HfSnO4 (space group P21/c) was studied in a fit to the RPA's screening (on r2SCAN's bands), where its inverse range of the screening equals 1.44 Å⁻¹.
A (1 1 1)-oriented surface of FeWO4 (ferrous tungstate) (space group P2/c) was studied in DFT (r2SCAN), where its surface energy equals 0.62 J/m².
Within Meep, on r2SCAN with the gap of HSE06, Li2Ti4O9 (space group P3c1) is found to have an efficiency of a flat lens's zone at 365 nm of 86 %.
CsRbMgGeTe4 (space group C2) was studied in r2SCAN+rVV10, where its energy above competing phases equals 25 meV/atom.
Ba6Ga2N6HI (space group Pm) was studied in DFT (r2SCAN), where its calculated least direct gap equals 1.58 eV.
Within the Boltzmann equation for a metal (r2SCAN, scaled by Ziman's formula, with PBEsol's spin-orbit correction), Sn2SbAs (space group R-3m) (spin-orbit: if heavy) is found to have a phonon-limited resistivity at 77 K by Ziman's formula in r2SCAN, with any correction for spin-orbit coupling of 2.29 μΩ cm.
Within HSE06 with spin-orbit coupling where it matters, MgZnGeO4 (space group Imma) is found to have a mean electron effective mass of 0.31 electron masses.
KTlIn2TeSe3 (space group C2) (temperature: 600, bands: hse06, carriers: electrons, doping: 19) was studied in r2SCAN's bands fitted to HSE06's (with spin-orbit coupling), where its band gap of the bands used, in HSE06 with spin-orbit coupling equals 2.18 eV.
Within the bands' velocities (r2SCAN, with PBEsol's spin-orbit correction), Sc5SiTe5 (space group C2/m) is found to have a plasma energy in r2SCAN, with any correction for spin-orbit coupling of 2.51 eV.
ZnSc8Hf6N15 (space group R3m) was studied in DFT (r2SCAN), where its width of the clear window above the lowest plasmon equals 0.76 eV, its chroma C* equals 60, its lightness L* equals 43, its redness a* equals 60, its yellowness b* equals -4 and its least plasma energy over polarisations equals 0.88 eV.
Within BSE on r2SCAN, MoNOF7 (space group R3m) is found to have a linear dichroism of the N K edge of 26.48 Mb and a depth of the N K edge's first peak under the conduction band by the Bethe-Salpeter equation of 9.1 eV.
Within DFT (r2SCAN), Ag (metallic silver) (space group C2/m) is found to have a calculated band gap of 0.00 eV. As measured, Ag (phase not stated) has a band gap of 0 eV (a metal, no gap).
Co3AlO6 (space group Pc) was studied in DFT (r2SCAN), where its electronic permittivity by r2SCAN equals 9.18.
A (1 0 0)-oriented surface of Cs2(NO3)Cl (space group Pnma) was studied in r2SCAN+rVV10, where its surface energy equals 0.25 J/m².
Within r2SCANh, Zn2TeS (space group I-42d) is found to have a static dielectric constant of 9.6.
Within DFT (r2SCAN), Cr2Co2Rh2Ga7 (space group R-3m) is found to have a largest atomic moment of 2.98 μB, a magnetisation of 0.00 T, a size of the spin polarisation at Fermi level of 0.00 % and a lead of parallel spins over the best other order of -11 meV per magnetic atom.
Within r2SCAN+rVV10, half-Heusler TiNiGe (temperature: 300, grain: 20) is found to have a lattice thermal conductivity in its best direction at 300 K by the Boltzmann equation in r2SCAN of 26.82 W/(m K), a mean lattice thermal conductivity with one isotope of each element at 300 K by the Boltzmann equation in r2SCAN of 30.93 W/(m K), a share of the heat-carrying phonons' scattering that is by four-phonon collisions at 300 K by the Boltzmann equation in r2SCAN of 3.6 %, a free path beyond which half of the heat is carried at 300 K by the Boltzmann equation in r2SCAN of 50.6 nm, a lattice thermal conductivity along a at 300 K by the Boltzmann equation in r2SCAN of 26.82 W/(m K) and a lattice thermal conductivity along b at 300 K by the Boltzmann equation in r2SCAN of 26.82 W/(m K).
KPrS2 (space group R-3m) was studied in hybrid DFT (HSE06) (remark: 4f levels left out), where its calculated band gap equals 3.12 eV.
Within SCAN, W2RuB12 (space group Immm) is found to have a volume of 8.4 Å³ per atom.
VOF (space group P21/m) (temperature: 300) was studied in r2SCAN+U, where its share of the heat-carrying phonons' scattering that is by four-phonon collisions at 300 K by the Boltzmann equation in r2SCAN+U equals 3.6 % and its free path beyond which half of the heat is carried at 300 K by the Boltzmann equation in r2SCAN+U equals 32.2 nm.
CaTa6O12 (space group Imm2) was studied in DFT (r2SCAN), where its shear modulus equals 113 GPa and its Young's modulus equals 283 GPa.
Within r2SCAN, from the optical spectrum, Ba2TaMoO6 (space group P4/mmm) is found to have a plasma energy of the free electrons of 2.00 eV.
NaCu3TiSe4 (space group P-421m) was studied in hybrid DFT (HSE06), where its volume equals 22.8 Å³ per atom.
NH4In4IBr4 (space group P21/m) was studied in DD-RSH-CAM with spin-orbit coupling, where its calculated band gap equals 1.78 eV.